Task: estimate the r2SCAN-L result for V11Mo (Immm).
Answer: DOS near E_F (about ±0.4 eV) 1.555 states/eV per atom

Q: What does HISS give for the Mo_Ta defect in monoclinic Zr2TaWC4 (P2/m, #10) (1 in 4)?
A: The DOS near E_F (about ±0.4 eV) is 0.235 states/eV per atom.

Task: estimate the HSE06 result for the neutral C_i defect in trigonal Hf3TaAl2C2 (P3m1, #156) (32-atom cell).
Answer: DOS near E_F (about ±0.4 eV) 0.259 states/eV per atom

Task: estimate the LDA result for monoclinic Ti3AlC (C2/m, #12).
Answer: DOS near E_F (about ±0.4 eV) 0.695 states/eV per atom